Sc5Ge3 (space group P6_3/mcm) was studied in DFT (r2SCAN), where its unscreened plasma energy of free electrons equals 1.73 eV, its lowest plasmon equals 15.69 eV, its sunlight absorbed by an opaque piece equals 51 %, its daylight through a 10 nm film equals 24 %, its width of hyperbolic range equals 0.00 eV and its mean interband ε2 from 800 to 2500 nm equals 20.
Within r2SCAN+rVV10, AgCdTeBr (space group R3m) is found to have a mean electron effective mass of 0.16 m_e.
MgCoRhGa (space group F-43m) was studied in DFT (r2SCAN), where its volume equals 13.4 Å³/atom.
Ba2ZnSnN (space group P2_1/m) was studied in r2SCAN+rVV10, where its field gradient Vzz (Zn) equals -13.2 ×10²¹ V/m², its field gradient's asymmetry (Zn) equals 0.62, its quadrupole coupling size (Zn) equals 39.0 MHz, its highest NQR line (Zn) equals 11.0 MHz, its field gradient Vzz (Sn) equals 23.4 ×10²¹ V/m² and its field gradient's asymmetry (Sn) equals 0.52.
FeTi2O2(PO4)2 (space group P2_1/c) was studied in r2SCAN+U shifted to the HSE06 gap, where its refractive index at 589 nm (at 41° from a) equals 1.94, its refractive index at 589 nm (along b) equals 1.97 and its refractive index at 589 nm (at 12° from c) equals 2.16.
C13H14Cl2N2O2RuS (space group P-1) was studied in hybrid DFT (HSE06), where its calculated least direct gap equals 3.33 eV and its calculated band gap with spin-orbit coupling equals 3.30 eV.
Within r2SCAN+U, Ac2CuCoO6 (space group C2/m) is found to have a net magnetic moment of 0.20 μB/atom.
Within r2SCAN+rVV10, Ba3AlBi3 (space group Cmce) is found to have a hole mass (along c) of 0.27 m_e, a hole mass (along b) of 0.96 m_e and a hole mass (along a) of 1.4 m_e.
Mn2Rh5SnB2 (space group P4/mbm) was studied in DFT (r2SCAN), where its mean Bader basin volume (Mn) equals 11.4 Å³, its mean Bader basin volume (Rh) equals 16.2 Å³, its mean Bader basin volume (Sn) equals 14.9 Å³ and its mean Bader basin volume (B) equals 6.9 Å³.
Sc6Ir2Ga (space group Immm) was studied in DFT (r2SCAN), where its reflectance (450 nm) equals 48 %, its reflectance (550 nm) equals 51 %, its reflectance (633 nm) equals 53 % and its reflectance (650 nm) equals 53 %.
Within r2SCAN+rVV10, C14H12N2S4 (space group P2_1/c) is found to have an electrons per atom (filled shells, S 3p) of 3.8 and a band centre from the valence band top (filled shells, S 3p) of -3.42 eV.
ordered Ba0.5Ca0.5Pt (space group P-6m2) was studied in DFT (r2SCAN), where its plasma frequency equals 1.93 eV, its rms Fermi velocity equals 3.51 ×10⁵ m/s, its resistivity times mean free path equals 53.4 ×10⁻¹⁶ Ω m², its lowest plasma frequency equals 1.80 eV, its highest plasma frequency equals 2.17 eV and its resistivity times mean free path along best axis equals 47.9 ×10⁻¹⁶ Ω m².
Sr2NiIr3Sn4 (space group P-4m2) was studied in DFT (r2SCAN), where its reflectance (450 nm) equals 49 %, its reflectance (550 nm) equals 56 %, its reflectance (633 nm) equals 58 % and its reflectance (650 nm) equals 58 %.
Within DFT (r2SCAN), RbPbVO5 (space group C2/c) is found to have a hole mass (at 4° from the normal to the bc plane) of 3.2 m_e and a hole mass (at 4° from c) of 4.4 m_e.
Within r2SCAN+U shifted to the HSE06 gap, Mo2P4O15 (space group P21) is found to have a refractive index at long wavelengths of 1.76, an electronic permittivity of 3.09, a refractive index at 589 nm of 1.79, a birefringence at long wavelengths of 0.099, a birefringence at 589 nm of 0.109 and a Abbe number of 28.
Ba2Pt6InGe (space group C2/m) was studied in DFT (r2SCAN), where its electrons per atom (filled shells, Ba 5p) equals 6.0, its band centre from the Fermi level (filled shells, Ba 5p) equals -13.25 eV, its electrons per atom (filled shells, Pt 5d) equals 9.2, its band centre from the Fermi level (filled shells, Pt 5d) equals -2.93 eV, its electrons per atom (filled shells, In 5s) equals 1.3 and its band centre from the Fermi level (filled shells, In 5s) equals -6.30 eV.
Within DFT (r2SCAN), yttrium metaphosphate (space group Cc) is found to have an elastic constant (C46) of 9.7 GPa.
yttrium selenite (space group P6_3/m) was studied in DFT (r2SCAN), where its volume equals 18.6 Å³/atom.
TcRu (space group P-6m2) was studied in DFT (r2SCAN), where its absorption of a small sphere in water (400 to 700 nm) equals 5.7 μm²/μm³ and its absorption of a small sphere in water (700 to 1350 nm) equals 3.3 μm²/μm³.
Within DFT (r2SCAN), Ag12GaSn3 (space group P4/mmm) is found to have a permittivity at 633 nm (ε1) of -17 and a permittivity at 633 nm (ε2) of 5.9.
Zn5Al (space group Amm2) was studied in DFT (r2SCAN), where its elastic constant (C44) equals 25.5 GPa, its elastic constant (C55) equals 13.0 GPa and its elastic constant (C66) equals 6.7 GPa.
RbLiSi2O5 (space group P2_1) was studied in DFT (r2SCAN), where its mean Bader charge (Rb) equals 0.88 e, its mean Bader charge (Li) equals 0.90 e, its mean Bader charge (Si) equals 3.32 e and its mean Bader charge (O) equals -1.69 e.
Within DFT (r2SCAN), Y3Ga4Ge2 (space group P-62m) is found to have an absorption of a small sphere in water (400 to 700 nm) of 11 μm²/μm³ and an absorption of a small sphere in water (700 to 1350 nm) of 3.3 μm²/μm³.
Sc2Mn12Si7 (space group P-6) was studied in DFT (r2SCAN), where its plasma frequency equals 1.66 eV, its rms Fermi velocity equals 2.08 ×10⁵ m/s, its resistivity times mean free path equals 38.9 ×10⁻¹⁶ Ω m², its lowest plasma frequency equals 1.26 eV, its highest plasma frequency equals 2.26 eV and its resistivity times mean free path along best axis equals 21.2 ×10⁻¹⁶ Ω m².
Within DFT (r2SCAN), KCo2Cr3S8 (space group C2/m) is found to have an electron density of states mass of 5.0 m_e, an effective density of conduction states at 300 K of 2.8e+20 per cm³, a distance to the next conduction band of its spin of 0.03 eV, a hole mass of 3.8 m_e, a hole density of states mass of 5.9 m_e and an effective density of valence states at 300 K of 3.6e+20 per cm³.
Sc4SbAsTe2 (space group P2/m) was studied in DFT (r2SCAN), where its electrons per atom (filled shells, As 4s) equals 1.6, its band centre from the Fermi level (filled shells, As 4s) equals -11.58 eV, its electrons per atom (filled shells, As 4p) equals 4.1, its band centre from the Fermi level (filled shells, As 4p) equals -3.47 eV, its electrons per atom (filled shells, Te 5s) equals 1.7 and its band centre from the Fermi level (filled shells, Te 5s) equals -12.47 eV.
Ni2SeS (space group I-42d) was studied in hybrid DFT (HSE06), where its calculated band gap equals 0.00 eV.
Within DFT (r2SCAN), SrCu4BiP2 (space group P4/mmm) is found to have an electrons per atom (filled shells, Cu 3d) of 9.7, a band centre from the Fermi level (filled shells, Cu 3d) of -3.16 eV, an electrons per atom (filled shells, Bi 6s) of 1.8, a band centre from the Fermi level (filled shells, Bi 6s) of -11.17 eV, an electrons per atom (filled shells, Bi 6p) of 3.7 and a band centre from the Fermi level (filled shells, Bi 6p) of -3.09 eV.
BiHfTe (space group R-3m) was studied in r2SCAN+rVV10, where its states at Fermi level with spin-orbit coupling equals 0.46 per eV per atom.
Within DFT (r2SCAN), Pt2Ag5Au4 (space group P2/m) is found to have an interband ε2 (3 eV) of 8.3 and an interband ε2 (5 eV) of 4.8.
Li4HfIrO6 (space group C2) was studied in DFT (r2SCAN), where its electron density of states mass equals 6.7 m_e, its effective density of conduction states at 300 K equals 4.4e+20 per cm³, its distance to the next conduction band of its spin equals 2.62 eV, its hole mass equals 4.4 m_e, its hole density of states mass equals 4.1 m_e and its effective density of valence states at 300 K equals 2.1e+20 per cm³.
Ni2IrPd (space group P4/mmm) was studied in DFT (r2SCAN), where its permittivity at 633 nm (ε1) equals -25 and its permittivity at 633 nm (ε2) equals 29.